DFT results

With r²SCAN, we obtain for an O atom (bonded to 1 In and 2 Ga; 3.45 Å from the defect) at an O vacancy (charge 0; the missing O was bonded to 1 In, 1 Ga and 2 Zn; nearest metals Ga at 1.7 Å, In at 1.8 Å, Zn at 2.5 Å, Zn at 2.6 Å and Ga at 3.4 Å) in amorphous InGaZnO4 (cooled at 270 K/ps) (remark: such values missed their lab check; a learned potential made the glass) a ¹⁷O NMR quadrupolar coupling parameter C_Q of 4.92 MHz and an EFG asymmetry parameter η of 0.47.